Q: What does GGA-PBEsol give for interstitial B at the Σ9 (221)[1-10] symmetric tilt grain boundary in fluorite CoSi2 (solute coverage of 0.79 nm⁻²) (remark: not checked against measurements)?
A: The segregation energy from the same sort of site in bulk CoSi2 (negative if bound) (most stable site) is -1.31 eV.

Q: What does LAK on r2SCAN geometries give for a Zn atom (bonded to 4 O; 3.28 Å from the defect) at an O vacancy (charge 0; the missing O was bonded to 3 In and 1 Ga; nearest metals In at 1.7 Å, Ga at 1.8 Å, In at 2.4 Å, In at 2.6 Å and Zn at 3.3 Å) in low-density amorphous InGaZnO₄ (5.53 g/cm³) (remark: such values missed their lab check; a learned potential made the glass; the sign means little, as η is near 1)?
A: The quadrupole coupling C_Q of ⁶⁷Zn is -24.3 MHz.

Task: estimate the PBEsol on HSE06 geometries result for an O vacancy in monoclinic zirconium oxide (charge -1, spin 1/2, on the O site with 4 Zr at a mean 2.21 Å, about C1 symmetry, nucleus: Zr with 7 O at 2.05 to 2.29 Å, 5.81 Å from the atom with the most spin) (remark: hardly checked against measurements for such a metal; much of the isotropic part may be the PAW potential's error; the isotropic part is numerically unsure by about 3 MHz; the orbital term is left out, and may be large; the isotropic part lacks core polarization).
Answer: isotropic ⁹¹Zr hyperfine coupling a -10.5 MHz

Q: What does r2SCAN+rVV10 give for Ge(100)-(2×1) with one Cl on each dimer atom and adsorbed SiH₃(NiPr₂) (associative (non-dissociative) adsorption at 0.78 nm⁻²) (remark: at best metastable, as a reacted form is lower in r2SCAN+rVV10)?
A: The deformation energy of the surface is 0.00 eV, the deformation energy of the adsorbate is 0.01 eV, the interaction energy of the deformed adsorbate and surface is -0.43 eV and the nonlocal dispersion term of the adsorption energy is -0.32 eV.

Task: estimate the rev-vdW-DF2//r2SCAN+rVV10 result for the reaction EtSH → SEt* + H* (by S-H scission, opening one of the surface's Si-O bonds; EtSH = ethanethiol) on non-crystalline SiO₂ with 4.1 surface OH groups per square nanometer (slab cell with a surface area of 1.45 nm²) (remark: r2SCAN+rVV10 missed its lab check on barriers; a lower path may exist; one patch of a glass that a learned potential made; the slab has a lower form).
Answer: activation barrier (from the adsorbed state) 1.72 eV and transition-state energy (relative to the separated reactants) 0.92 eV

Task: estimate the DFT-LDA result for a van der Waals stack of 3 MoSe₂ monolayers in AbA/BcB/AbA registry (registry given bottom first, anions in caps) (remark: not checked against measurements).
Answer: valence band maximum relative to the vacuum above -5.174 eV and conduction band minimum relative to the vacuum above -4.243 eV

Q: What does harmonic transition-state theory on RPBE//rev-vdW-DF2 give for the reaction CH₃C(O)NC* + O* → CH₂C(O)NC* + OH* on the Ru(101̄5) surface (remark: the barrier may be too low, as DFT didn't follow the whole path)?
A: The log10 of the forward rate constant in s⁻¹ (200 °C, per site at unit coverages) is -4.1, the log10 of the forward rate constant in s⁻¹ (300 °C, per site at unit coverages) is -1.3, the log10 of the forward rate constant in s⁻¹ (400 °C, per site at unit coverages) is 0.7 and the log10 of the backward rate constant in s⁻¹ (300 °C, per site at unit coverages) is 1.2.

Q: What does ωB97M-V//PBE0-D3(BJ) give for the gas-phase reaction Cu(nacnac)(SMe2) → Cu(nacnac) + Me2S (nacnac: N,N'-dimethyl-2,4-pentanediiminato) (remark: this method missed its lab check)?
A: The bond dissociation enthalpy at 298 K is 89.9 kJ/mol, the Gibbs energy of reaction at 298 K and 1 bar is 45 kJ/mol, the Gibbs energy of reaction at 500 K and 1 bar is 11 kJ/mol and the Gibbs energy of reaction at 700 K and 1 bar is -21 kJ/mol.

Q: What does PBEsol on rescaled r2SCAN geometries give for a free-standing (0001) nanofilm (thickness 1.11 nm) of molybdenum monophosphide (space group P6̄m2, no. 187) (7 atomic layers thick, Mo-terminated top and bottom, current in the [11̄00] direction at 300 K) (remark: not checked against measurements)?
A: The ballistic conductance per width is 9.94 G₀/nm, the ballistic conductance per cross-sectional area is 0.697 ×10¹⁵ S/m², the ratio to the bulk's ballistic conductance per area is 1.12 and the ratio to the bulk's conductivity (at the same constant relaxation time) is 0.564.

Task: estimate the optB88-vdW//rev-vdW-DF2 result for the reaction MoCp2Cl* → MoCp2* + Cl* on Mo(110) (remark: this method puts whole depositions too far uphill).
Answer: reaction energy (each species adsorbed separately) -0.35 eV

Task: estimate the r2SCAN-D4//ωB97X-D3(BJ) result for the gas-phase ion-pair formation e⁻ + CuCp(PF3) → Cu(PF3)⁺ + Cp⁻ + e⁻ (remark: not checked against measurements).
Answer: thermochemical threshold energy at 0 K 8.97 eV

Task: estimate the r²SCAN result for a Ga atom (bonded to 4 O at 1.82 to 1.87 Å) in amorphous InGaZnO_x (In/Ga/Zn molar ratio 1/1/2) (melt-quench model no. 5, without defects) (remark: such values missed their lab check; a learned potential made the glass; the sign means little, as η is near 1).
Answer: quadrupole coupling C_Q of ⁷¹Ga -7.8 MHz and field-gradient asymmetry η 0.94

Q: What does HSE06 on r2SCAN geometries give for an O atom (bonded to 3 Ga; 2.77 Å from the defect) at an O vacancy (charge +2; the missing O was bonded to 3 Ga; nearest metals Ga at 2.0 Å, Ga at 2.1 Å, Ga at 2.5 Å, In at 3.0 Å and Ga at 3.3 Å) in amorphous In-Ga oxide (In:Ga = 1:5) (remark: such values missed their lab check; a learned potential made the glass)?
A: The quadrupole coupling C_Q of ¹⁷O is 6.02 MHz.

Task: estimate the r2SCAN+rVV10 result for a substrate-free film of 6 cation layers cut parallel to (101̄0) from a wurtzite-type ZnO crystal (P63mc) (cell: 2×1, cell area: 34 Å², H₂O uptake: 1 per face per cell) (remark: the same calculation in HSE06 missed its lab check; sensitive to the arrangement of H; the k-mesh can miss a band edge).
Answer: ionisation energy (from the bulk band edge, mean of both faces) 5.91 eV

Q: What does ωB97M-V//ωB97X-D3(BJ) give for the gas-phase fragmentation of TaClBr⁺ to Cl⁺ and neutral TaBr (remark: not checked against measurements; includes a large, rough spin-orbit shift; a ground state's spin is unsure)?
A: The dissociation energy at 0 K is 10.29 eV.

Task: estimate the B2GP-PLYP-D3(BJ)//ωB97X-D3(BJ) result for the reaction TaHCl₄(g) → TaHCl₃(g) + Cl(g) (remark: not checked against measurements).
Answer: bond dissociation energy at 0 K 4.05 eV

Q: What does optB88-vdW//rev-vdW-DF2 give for the reaction iPr-amd* → CH3CH(CH3)NC(CH3)NC(CH3)CH3* + H* on Ni-terminated δ-Ni2Si(100) (axes b < a < c) (iPr-amd: N,N'-diisopropylacetamidinate) (remark: the same calculation in rev-vdW-DF2 missed its lab check)?
A: The activation barrier from the adsorbed reactant is 1.12 eV.

Task: estimate the r²SCAN result for an O atom (bonded to 1 Ga and 3 Zn; 3.47 Å from the defect) at interstitial H (charge +1; as a hydroxyl; nearest metals Zn at 2.3 Å, Zn at 2.4 Å, Zn at 2.4 Å, Zn at 2.6 Å and Zn at 2.7 Å) in amorphous InGaZnO_x (In/Ga/Zn molar ratio 1/1/4) (remark: such values missed their lab check; a learned potential made the glass; includes a lasting rearrangement of the glass; the sign means little, as η is near 1).
Answer: quadrupole coupling C_Q of ¹⁷O 2.02 MHz and field-gradient asymmetry η 0.90

Task: estimate the PBEsol on HSE06 geometries result for a vacancy–vacancy defect pair (V_Ge–V_Si) in zinc-blende SiGe (space group F4̄3m, no. 216) (an ordered alloy, charge -3, spin 1/2, about C1 symmetry, nucleus: Si with 4 Ge at 2.41 to 2.45 Å, 5.57 Å from the atom with the most spin) (remark: sensitive to the k-mesh; rough, as it's sensitive to the k-mesh; the isotropic part lacks core polarization).
Answer: isotropic ²⁹Si hyperfine coupling a -10.5 MHz and axial ²⁹Si hyperfine coupling b (A∥ = a + 2b) -2.15 MHz

Task: estimate the r2SCAN+rVV10 result for rearranged OH-terminated amorphous Al₂O₃ after adsorption of 0.9 HCl/nm² (A = 1.11 nm² per surface cell) (remark: a rebuilt layer, which a real surface needn't reach; from a provisional projection; one patch of a glass that a learned potential made).
Answer: mean Cl-Al ICOHP (added Cl bonded to 1 Al) -6.68 eV and mean Cl-Al bond order ICOBI (added Cl bonded to 1 Al) 0.75

Q: What does PBEsol + spin-orbit coupling + Landauer transport give for the bcc Ta(110) / C11b MoSi2(110) junction (listed from the bottom up, matched at 7:3 surface cells, strained by up to 1.6%, each crystal's close-packed rows turned from the last one's by 6°) (remark: the same calculation in r2SCAN missed its lab check on sharp joins of pure metals; an idealized interface; sensitive to the cell, as the crystal has few channels)?
A: The specific resistance is 7.79 fΩ m², the mean electron reflection probability (incident from the lower Ta) is 95.4 %, the mean electron reflection probability (incident from the upper MoSi2) is 31.4 % and the Landauer conductance per area is 0.08128 ×10¹⁵ S/m².

Task: estimate the B2GP-PLYP-D3(BJ)//ωB97X-D3(BJ) result for the gas-phase dissociative ionization e⁻ + Ru(dmbd)(CO)3 → Ru(dmbd)(CO)2 + CO⁺ + 2 e⁻ (dmbd: 2,3-dimethylbutadiene) (remark: not checked against measurements).
Answer: thermochemical threshold energy at 0 K 15.90 eV

Task: estimate the PBE0-D3(BJ)//ωB97X-D3(BJ) result for the gas-phase dissociative electron attachment e⁻ + Si(allyl)Me3 → Si(allyl)Me2⁻ (rearranged) + CH3 (remark: not checked against measurements).
Answer: thermochemical threshold energy at 0 K 2.84 eV

Task: estimate the r²SCAN result for a Zn atom (bonded to 4 O; 3.75 Å from the defect) at an O vacancy holding one H (charge -1; as H on metal; the missing O was bonded to 1 In, 1 Ga and 1 Zn; nearest metals Ga at 1.7 Å, In at 2.1 Å, Zn at 2.5 Å, Ga at 2.9 Å and Ga at 3.1 Å) in amorphous InGaZnO_x (In/Ga/Zn molar ratio 1/2/1) (remark: such values missed their lab check; a learned potential made the glass; it may ionize in a larger cell; metals trap two of the electrons, and in HSE06 such forms are almost never as stable as charge +1).
Answer: quadrupole coupling C_Q of ⁶⁷Zn 24.3 MHz and field-gradient asymmetry η 0.80

Q: What does HSE give for K at an interstitial site in diamond (carbon) (remark: the carriers may be the host's own; a lower state may be missing; not converged with the cell's size; this method missed its lab check on levels)?
A: The emission width at 300 K (hole capture at charge 0) is 0.30 eV.

Task: estimate the HSE result for F on O's site in amorphous In-Ga-Zn oxide (In:Ga:Zn = 3:1:1) (at an O site originally bonded to Ga at 1.86 Å, Zn at 2.06 Å, In at 2.34 Å, In at 2.48 Å) (remark: a learned potential made the glass; not checked against measurements; one site in one model).
Answer: reaction energy of filling the O vacancy (negative if favourable) (from ½F2, charge 0 when empty and +1 when filled, Fermi level at the conduction band minimum) -5.12 eV and reaction energy of filling the O vacancy (negative if favourable) (from ½F2, charge +2 when empty and +1 when filled, Fermi level at the conduction band minimum) -3.32 eV

Q: What does r2SCAN+rVV10 give for ZrO₂ (Pca2₁) doped with Ge at 6.25% of the cation sublattice (lattice-matched to the polar phase's (001) plane under -2% biaxial strain, own minimum-energy orientation, cation disorder from a single Zr₃₀Ge₂O₆₄ SQS) (remark: not checked against measurements)?
A: The shortest edge of the pseudocubic cell is 4.941 Å, the middle edge of the pseudocubic cell is 5.190 Å and the longest edge of the pseudocubic cell is 5.304 Å.

Q: What does r2SCAN+rVV10 give for one Cl atom on free-standing pristine hexagonal bilayer SiO2 (at its deepest site)?
A: The calculated gap between the filled and empty levels at Γ (in a periodic sheet of 84 atoms) is 0.60 eV.

Q: What does optB88-vdW//rev-vdW-DF2 give for the reaction Zr(CH3)(Cp)* → Zr(Cp)* + CH3* on Si-terminated ZrSi2(021) (axes c < a < b) (remark: the same calculation in rev-vdW-DF2 missed its lab check)?
A: The activation barrier from the adsorbed reactant is 0.13 eV.

Task: estimate the ωB97M-V//ωB97X-D3(BJ) result for gaseous Ni(dmamp) (name: (1-dimethylamino-2-methyl-2-propoxo)nickel) (remark: a ground state's spin is unsure).
Answer: Ni 4s share of the extra electron's orbital in the relaxed anion 55 %, share of the extra electron's orbital in the relaxed anion that lies outside the free atoms' occupied shells 33 % and root-mean-square radius of the extra electron's orbital in the relaxed anion 2.6 Å

Q: What does r2SCAN molecular dynamics give for the recoil ejection of Cl from the surface of Si(111), with one H on each top Si atom, then modified (H replaced by Cl: 2.6 per nm²) (kick along the outward normal to the Cl atom, which has 1 Cl-Si bond to the surface and is outermost, 1.15 nm² cell at 0 K) (remark: not checked against measurements)?
A: The outward kinetic energy left to the Cl once it has escaped (estimated after a recoil of 4.929 eV) is 0.16 eV and the outward kinetic energy left to the Cl once it has escaped (estimated after a recoil of 6.103 eV) is 1.52 eV.

Task: estimate the r2SCAN+rVV10 result for the reaction [C2H3O2]* + HfCp2Cl2 → Cl* + [C2H3O2]Hf(C5H5)2Cl* (HfCp2Cl2 = dichlorobis(cyclopentadienyl)hafnium) at a full inhibitor layer of acetic acid (bound by AcOH → C2H3O2* + ½ H2; 6.7 per nm²) on bare Cu(111) (1.48 nm² cell) (remark: a surface atom is drawn up, over an unknown barrier; an unconfirmed saddle).
Answer: reacting Hf-O distance at the transition state 3.01 Å, reacting Hf-Cl distance at the transition state 2.46 Å and reacting Cl-Cu distance at the transition state 4.15 Å